First-principles data

Compound, Space group, Case, Method, Result
AgNiTe2, R-3m, -, SevenNet-l3i5 (machine-learned potential), arithmetic mean of the Voigt and Reuss shear moduli 8.30 GPa; Young's modulus (Voigt–Reuss–Hill average) 23.90 GPa; stiffness matrix element C11 86.34 GPa; stiffness matrix element C12 53.86 GPa; stiffness matrix element C13 58.22 GPa; stiffness matrix element C33 85.14 GPa
Ti3N2, R-3m, cell parameters taken from Hf3N2, OFR2, electronic DOS in a window of about ±0.2 eV centered on the Fermi energy 0.574 states/eV per atom